First-principles data

When Cu2SiS3 in Cmc2_1, #36 is calculated with r2SCAN+rVV10, the net magnetization is 0.0 μB per atom.
When CuGeAsTe in R3m is calculated with r2SCAN+rVV10, the net magnetization is 0.0 μB per atom.
When NiGe(BO3)2 in R-3, #148 is calculated with HSE06, the net magnetization is 0.2 μB per atom.
We ran r2SCAN+rVV10 on Ta3Se2 in I4/mmm, #139 and found that its net magnetization is 0.0 μB per atom.
When LiMnAlF6 in P-31c, #163 is calculated with r2SCAN+rVV10, the net magnetization is 0.0 μB per atom.
We ran r2SCAN on Sr5Al9 in R-3m, #166 and found that its net magnetization is 0.0 μB per atom.
When alpha-As2Te3 in C2/m, #12 is calculated with r2SCAN+rVV10, the net magnetization is 0.0 μB per atom.
We ran r2SCAN on RhSbAs in P2_1/c, #14 and found that its net magnetization is 0.0 μB per atom.
When CaFeAs2O7 in P2_1/c, #14 is calculated with r2SCAN+U, the net magnetization is 0.0 μB per atom.
When Ag2GeSeS2 in Cmc2_1, #36 is calculated with r2SCAN+rVV10, the net magnetization is 0.0 μB per atom.
When Co2(AsO4)Cl in P2_1/m, #11 is calculated with PBEsol, the net magnetization is 0.0 μB per atom.
When SrYScTe4 in P2/m is calculated with r2SCAN+rVV10, the net magnetization is 0.0 μB per atom.
We ran r2SCAN on Na4VO4 in P-1 and found that its net magnetization is 0.0 μB per atom.
When MgNbH4 in P4/mmm, #123 is calculated with r2SCAN, the net magnetization is 0.0 μB per atom.
When YPtCu in Cmcm is calculated with r2SCAN, the net magnetization is 0.0 μB per atom.
We ran r2SCAN on Hf2Mn3Ir in R-3m (remark: the magnetic order is undecided) and found that its net magnetization is 0.0 μB per atom.
When BaSeO4 in Pnma is calculated with r2SCAN, the net magnetization is 0.0 μB per atom.
When Mg2TeSe in R3m, #160 is calculated with r2SCAN, the net magnetization is 0.0 μB per atom.
When LiPbCl3 in R3c, #161 is calculated with r2SCAN, the net magnetization is 0.0 μB per atom.
When orpiment (As2S3) is calculated with r2SCAN+rVV10, the net magnetization is 0.0 μB per atom.
We ran r2SCAN on Eu2MgH6 in P-3m1, #164 and found that its net magnetization is 1.6 μB per atom.
We ran r2SCAN+rVV10 on In3Te2 in R-3m, #166 and found that its net magnetization is 0.0 μB per atom.
When K4Ta3O10 in I4/mmm, #139 is calculated with r2SCAN (remark: the magnetic order is undecided), the net magnetization is 0.1 μB per atom.
We ran PBEsol on YMoC2 in Pnma, #62 and found that its net magnetization is 0.0 μB per atom.